Computed values

RPBE on r2SCAN geometries predicts that one impact of a neutral 50 eV Ar atom on Mo(110), with half a layer of O in threefold hollows (2×1) (incident along the normal, on a line that passes 0.97 Å from Mo 0.1 Å below the top and 1.70 Å from Mo at the top, slab at 0 K, at the moment of the greatest force on the projectile) (remark: not checked against measurements; one trajectory, not a mean) has a potential energy (relative to the slab at rest and the projectile far away) of 25.04 eV.

HSE06 on r2SCAN geometries gives one impact of a neutral 25 eV Kr atom on initially adsorbate-free p(2×2) asymmetric-dimer Si(100) slab with F added at an areal density of 13.5 nm⁻² (normal incidence aimed 0.72 Å from F and 1.81 Å from Si, these being 1.0 Å above and 0.2 Å below the top respectively, slab at 0 K, at F_max on the projectile) (remark: not checked against measurements; one trajectory, not a mean) a potential energy (relative to the slab at rest and the projectile far away) of 6.51 eV.

PBEsol on r2SCAN geometries gives one impact of a neutral 50 eV Ar atom on rearranged form of amorphous SiO2 with F (incident along the normal, aimed at a point 0.1 Å from the highest Si atom, on a line that passes 0.89 Å from F 0.8 Å above the top and 0.10 Å from Si 0.4 Å below the top, slab at 0 K, at the moment of the greatest force on the projectile) (remark: not checked against measurements; one trajectory, not a mean; a learned potential made the glass) a potential energy (relative to the slab at rest and the projectile far away) of 15.01 eV.

r2SCAN+rVV10 on r2SCAN geometries predicts that one impact of a neutral 50 eV Xe atom on bare monoclinic HfO2(-111) (incident along the normal, aimed at a point 0.1 Å from the highest Hf atom, on a line that passes 1.69 Å from O at the top and 0.10 Å from Hf 0.9 Å below the top, slab at 0 K, at the moment of the greatest force on the projectile) (remark: not checked against measurements; one trajectory, not a mean) has a potential energy (relative to the slab at rest and the projectile far away) of 31.14 eV.

RPBE on r2SCAN geometries gives one impact of a neutral 50 eV Ar atom on restructured amorphous Si₃N₄ with fluorine and NH (angle of incidence 30° (normal = 0°), 1.59 Å from H 1.0 Å below the top and 1.66 Å from N 1.8 Å below the top, 0 K, frame of highest force on the projectile) (remark: not checked against measurements; one trajectory, not a mean; a learned potential made the glass) a potential energy (relative to the slab at rest and the projectile far away) of 22.41 eV.